First-principles data

O2 on the cobalt (0001) surface at an oxygen coverage of 3/8 monolayer (oxygen placed away from the pair)
functional: BEEF-vdW (VASP)
dissociation barrier of O2: 0.00 eV
E_ads(O2, dissociative): -2.33 eV
WF before O2 adsorption: 6.36 eV

O2/Zr(0001) system at 1/2 ML O precoverage
functional: BEEF-vdW (VASP, free layers: 3, layers: 6, vacuum ang: 20)
dissociation barrier of O2: 0.00 eV
E_ads(O2, dissociative): -10.47 eV
WF before O2 adsorption: 4.36 eV

O2/V(110) system at 1/2 ML O precoverage
functional: r2SCAN (VASP, free layers: 2, k points: 12, layers: 4)
dissociation barrier of O2: 0.00 eV
E_ads(O2, dissociative): -8.85 eV
WF before O2 adsorption: 5.27 eV

O2 on bare (0001)-oriented ruthenium
functional: BEEF-vdW (VASP, free layers: 2, k points: 12, layers: 4)
dissociation barrier of O2: 0.00 eV
E_ads(O2, dissociative): -5.15 eV
WF before O2 adsorption: 5.20 eV

O2/Al(111) system at 1/4 ML O precoverage
functional: the mean of r2SCAN and BEEF-vdW
dissociation barrier of O2: 0.00 eV
E_ads(O2, dissociative): -9.66 eV
WF before O2 adsorption: 4.07 eV

O2 on 1 ML Rh/Ru(0001) at an oxygen coverage of 3/4 ML
functional: r2SCAN (VASP, free layers: 2, k points: 12, layers: 4)
dissociation barrier of O2: 1.29 eV
E_ads(O2, dissociative): -1.04 eV
WF before O2 adsorption: 6.42 eV

O2 on the iridium (111) surface at an oxygen coverage of 3/8 monolayer (oxygen placed next to the pair)
functional: r2SCAN (VASP)
dissociation barrier of O2: 0.10 eV
E_ads(O2, dissociative): -1.98 eV
WF before O2 adsorption: 6.04 eV

O2/Os(0001) system at 1/4 ML O precoverage
functional: BEEF-vdW (VASP, free layers: 2, k points: 12, layers: 4)
dissociation barrier of O2: 0.00 eV
E_ads(O2, dissociative): -3.80 eV
WF before O2 adsorption: 5.58 eV

O2 on 1 ML Ru/Tc(0001) at an oxygen coverage of 3/4 ML
functional: the mean of r2SCAN and BEEF-vdW
dissociation barrier of O2: 0.32 eV
E_ads(O2, dissociative): -3.43 eV
WF before O2 adsorption: 6.42 eV

O2 on 1 ML Mo/W(110) at an oxygen coverage of 1/4 ML
functional: HSE06 (VASP, layers: 4)
dissociation barrier of O2: 0.11 eV
E_ads(O2, dissociative): -7.34 eV
WF before O2 adsorption: 4.67 eV